DFT results

trigonal WMoCo<sub>3</sub>Ni<sub>3</sub> [P3m1, no. 156], 2 + 2 superlattice by GGA-PBE -> formation energy -0.1 eV per atom
CuPt-type GaSb<sub>0.5</sub>As<sub>0.5</sub> by GGA-PBEsol -> formation energy -0.2 eV per atom
SnPtS2SeTe [Pm], 1 + 1 superlattice by LAK (remark: doubtful) -> mean electron effective mass 0.74 electron masses
orthorhombic ordered Mo<sub>0.5</sub>W<sub>0.5</sub>GeSi [Amm2, no. 38], 1 + 1 superlattice by LDA -> mean distance from Mo to its 10 nearest neighbours 2.643 Å